Computed values

- monoclinic HfO2 (P21/c), Zr_{Hf}-O_{i} pair, charge +1, spin 1/2, about C1 symmetry, nucleus: O with 1 O at 1.37 Å, 2 Hf at 2.17 to 2.34 Å and 1 Zr at 2.29 Å, 1.37 Å from the atom with the most spin: HSE06 hybrid DFT (remark: this charge is never the stable one) ¹⁷O principal hyperfine coupling constant (smallest in magnitude) 8.45 MHz, ¹⁷O A-tensor eigenvalue of intermediate magnitude 14.3 MHz, ¹⁷O principal hyperfine coupling constant (largest in magnitude) -77.7 MHz, core correction A_1c to the ¹⁷O Fermi-contact hyperfine coupling 21.6 MHz
- monoclinic O2Zr, Si_{Zr}-Ti_{Zr} pair, charge -1, spin 1/2, about C1 symmetry, nucleus: O with 1 Ti at 2.01 Å and 2 Zr at 2.08 to 2.12 Å, 2.01 Å from the atom with the most spin: HSE06 hybrid DFT ¹⁷O principal hyperfine coupling constant (smallest in magnitude) -0.01 MHz, ¹⁷O A-tensor eigenvalue of intermediate magnitude 5.39 MHz, ¹⁷O principal hyperfine coupling constant (largest in magnitude) 7.67 MHz, core correction A_1c to the ¹⁷O Fermi-contact hyperfine coupling -0.36 MHz